ordered Ga0.8Al0.2P (I-4m2), at 6 gigapascals / DD-r²SCANH / threshold energy for strong absorption (10 per micrometer) 3.886 eV / spectral reflectance at 589 nm 25.77 % / index of refraction at 589 nm 3.062 / absorption index k at 589 nm 0.000 / absorption index k at 193 nm 3.170
4H-zinc sulfide, +1% (11-20) biaxial strain, out-of-plane dimension fixed / r2SCAN / threshold energy for strong absorption (10 per micrometer) 4.093 eV / spectral reflectance at 589 nm 18.24 % / index of refraction at 589 nm 2.491 / absorption index k at 589 nm 0.000 / index of refraction at 193 nm 2.904 / absorption index k at 193 nm 1.967 [experimental value: unstrained ZnS (phase not stated): refractive index = 2.356 (Ag-activated)]